Simulation summary

the gas-phase dissociative electron attachment e⁻ + Sn(OH)(iPr-amd) → Sn(iPr-amd)⁻ + OH (iPr-amd: N,N'-diisopropylacetamidinato) was studied in B2GP-PLYP-D3(BJ)//ωB97X-D3(BJ) (remark: not checked against measurements), where its 0 K thermochemical threshold energy equals 3.77 eV.

The band of the twist of CH2 bonded to two C (mixed with the bend of NH bonded to two Si; the lower in wavenumber of 2 such; one mode per cell) at the reacting site after the step Ru(chd)(CO)3 → Ru(chd)(CO)2* + CO (chd = 1,3-cyclohexadiene) on β-Si3N4(0001) (NH2: 6.0 nm⁻², NH: 6.0 nm⁻²) (lateral cell size 1.5 nm²) was studied in r2SCAN+rVV10 (remark: the product may have lower forms), where its relative contribution of the named vibration to the band equals 71 %.

Within DFT-PBEsol, an adsorbed Ta monomer on Pt(111) stretched biaxially by 3% (remark: not checked against measurements) is found to have an E_a for hopping along the fast-diffusion direction of 0.435 eV.

Within DFT-PBEsol, vacancy-compensated Gd-doped Hf0.5Zr0.5O2 in the antipolar Pbca structure, 12.5% Gd on cation sites, 3.12% V_O on O sites (epitaxial constraint: polar phase (111), biaxial strain +2%, orientation of lowest energy for this phase, 1 SQS, Hf14Zr14Gd4O62) (remark: not checked against measurements) is found to have a shortest pseudocubic lattice parameter of 5.112 Å, a middle pseudocubic lattice parameter of 5.166 Å and a longest pseudocubic lattice parameter of 5.273 Å.